DFT results

At the PBEsol level, the tetragonal Ag2CdGeS4(100) surface (I-42m) (13.9 Å thick film) shows an electron affinity of 5.32 eV.